Calculations on Co2PtNi (space group Pmmm, orthorhombic) with DFT (PBEsol) yield a volume of 11.7 Å³ per atom.
With SCAN, we obtain for Li2SrCrO4 (space group I-42m) a largest spin moment on one atom of 1.798 μB.
With DFT (PBEsol), we obtain for BaSrTi2O6 (space group P4/mmm) (+1.6% biaxial strain in the (001) plane) an energy relative to the unstrained cell of 6.534 meV/atom and a mean in-plane stress, positive in tension of 5.478 GPa.
Calculations on Fe2BC3 (space group Fmm2) with DFT-LDA yield a magnetic moment of 0.63 μB per atom.
With hybrid DFT (HSE06), we obtain for MnFeCo3Ni3 (space group Cccm, orthorhombic) (remark: doubtful: it includes the strain energy of another functional's geometry) an energy relative to the C2/m order of -1.500 meV/atom.
With DFT (PBEsol), we obtain for Sr2IrCoSi2 (space group P-4m2, tetragonal) a lowest optical phonon at the zone centre (negative if imaginary) of 97.15 cm⁻¹.
With DFT (PBEsol), we obtain for Ge5C (space group Fmmm, orthorhombic) (fixed Si5C cell) a calculated band gap of 0.00 eV.
Calculations on NbWMoSe6 (space group Cm, monoclinic) (-3% biaxial strain parallel to (010), zero out-of-plane strain) with HSE06+D3(BJ) yield a calculated band gap of 0.00 eV.
Calculations on CaIrO3-type iron(III) oxide ((010) plane strained biaxially by +2.4%) with DFT-LDA yield a density of states within about 0.2 eV of the Fermi level of 1.128 states/eV per atom, a spin polarisation near the Fermi level of -38.09 % and a largest spin moment on one atom of 3.691 μB. In the lab, unstrained Fe2O3 (α, R-3c) shows an ordered moment of 4.9 μB (for Fe, 4.2 K).
Calculations on molybdenum(VI) oxide (space group P6/mmm, hexagonal) with DFT (r2SCAN) yield a density of 5.629 g/cm³, a mean distance to the nearest neighbour of 1.983 Å, a lattice constant a of 3.611 Å, a lattice constant c of 3.760 Å and a mean distance from the Mo site to its 8 nearest neighbours of 2.034 Å. In experiments on MoO3 (molybdite, Pnma), the density is 4.709 g/cm³ (X-ray density).
Calculations on RbVOI4 (space group C2/m) with TASK yield a magnetic moment of 0.15 μB per atom.
Calculations on Pt4AuNi5 (space group P4/mmm, tetragonal) with hybrid DFT (HSE06) yield a density of states within about 0.2 eV of the Fermi level of 0.328 states/eV per atom, a spin polarisation near the Fermi level of -38.39 % and a largest spin moment on one atom of 1.261 μB.
Calculations on arsenic pentachloride (space group C2/m, monoclinic) (1 GPa) with HSE06+D3 yield a calculated band gap of 2.34 eV.
With TM, we obtain for In2Ga2BAs5 (space group R3m, rhombohedral) (remark: doubtful: it includes the strain energy of another functional's geometry) a formation energy of 0.00 eV per atom.
Calculations on Pt3Ni4Cu (space group I4/mmm, tetragonal) (15 GPa) with rMS-RPBEl (remark: doubtful) yield a magnetic moment of 0.45 μB per atom.
With GAM, we obtain for indium disilicate (space group Fd-3m, cubic) (+2% biaxial strain parallel to (001), zero out-of-plane strain) a calculated band gap of 1.60 eV.